Crystal & System & Theory & Mean net Bader charge of Lu [e] & Mean net Bader charge of Hf [e] & Mean net Bader charge of O [e] \\
\hline
lutetium-doped HfO2 in the polar Pca2_1 phase, Lu on 6.25% of cation sites with compensating V_O on 1.56% of O sites & in-plane cell vectors of the polar phase's (111) plane scaled by +2% biaxial strain, own orientation of lowest energy, one special quasi-random Hf30Lu2O63 cell & r²SCAN+rVV10 & 2.21 & 2.73 & -1.37 \\